DFT results

Crystal	Space group	System	Method	Result	measured
orthorhombic ScIr5	Cmmm	-	r²SCAN	density 18.80 g/cm³; E_hull (compound itself excluded from the hull) 56 meV/atom; atomisation energy per atom 7.03 eV atom⁻¹; total density of states (TDOS) at E_F 0.82 per eV per atom	-
P-AuBr	-	-	r2SCAN+rVV10	density 8.41 g/cm³; E_hull (compound itself excluded from the hull) 1 meV/atom; atomisation energy per atom 2.72 eV atom⁻¹	AuBr (phase not stated): cohesive energy 494 kJ/mol (heats of formation); AuBr (tetragonal): density 8.2 g/cm³ (298 K)
tetragonal BaCa2Ti2O7	I4/mmm	-	r2SCAN+rVV10	density 4.70 g/cm³; E_hull (compound itself excluded from the hull) 26 meV/atom; atomisation energy per atom 6.46 eV atom⁻¹	-
hexagonal Sc2Mn3Si	P63/mmc	non-spin-polarized	r²SCAN	density 5.62 g/cm³; atomisation energy per atom 3.90 eV atom⁻¹; total density of states (TDOS) at E_F 0.497 per eV per atom	-